DFT results

When C replacing N (next to 2 Ru) in La2RuN3 [Immm] (1 of 15 replaced) is calculated with HISS (remark: doubtful: the run may have ended in a false, metastable or unconverged electronic or spin state), the near-Fermi-level density of states (DOS, window half-width ≈ 0.4 eV) is 0.262 states/eV per atom.

We ran HSE06 hybrid DFT on a (1 0 0)-oriented surface of CaRhSb2 [P4/nmm] (slab thickness = 4.3 Å) (remark: doubtful) and found that its near-Fermi-level density of states (DOS, window half-width ≈ 0.2 eV) is 0.455 states/eV per atom.

We ran HSE12 on Zn2CuAg [Imma] and found that its theoretical band gap is 0.00 eV.

When a (1 1 0)-oriented surface of La3IrAu [Cmcm] (slab thickness = 11.9 Å) is calculated with r2SCAN+SOC, the near-Fermi-level density of states (DOS, window half-width ≈ 0.2 eV) is 0.920 states/eV per atom.

We ran PET-OMat-S (machine-learned potential) on Cs2K2NiO4 [Cm] and found that its aggregate shear-wave velocity VS is 1.569 km/s and its elastic Debye temperature θD is 183.9 K.

We ran GGA-PBEsol on a (0 1 0)-oriented surface of Ba2Ir2BGe2 [C2/m] (slab thickness = 6.4 Å) and found that its E_surf is 1.15 J m⁻².

We ran PET-OMat-S (machine-learned potential) on a neutral native Pd interstitial in ErPd3S4 [Pm-3n] (pure-element reservoirs, 32-atom supercell) and found that its E_form is 1.50 eV.

When Zr replacing Ti (next to 6 Al and 6 Ti) in TiAl [Pmma] (1 of 16 replaced) is calculated with HSE06 hybrid DFT, the near-Fermi-level density of states (DOS, window half-width ≈ 0.4 eV) is 0.707 states/eV per atom.

We ran PET-OMat-S (machine-learned potential) on Ti5WRu6 [Immm] and found that its K0 is 218 GPa.

We ran HSE06 hybrid DFT on As replacing Bi in BiBO3 [P21/c] (1 of 8 replaced) and found that its ΔE_sub is 0.57 eV.

When a (1 0 0)-oriented surface of La2OSe2 [Cmc21] (slab thickness = 4.2 Å) is calculated with r2SCAN+rVV10, the theoretical lowest direct bandgap is 3.111 eV.

When Ga replacing Ge in Sr2GeO4 [Fddd] (1 of 4 replaced) is calculated with RS-DDH, the theoretical largest energy gap near the Fermi level is 4.423 eV, the theoretical HOMO-LUMO gap is 1.387 eV, the net spin magnetisation per cell is 1 Bohr magnetons and the maximum spin magnetic moment on a single atom is 0.229 Bohr magnetons.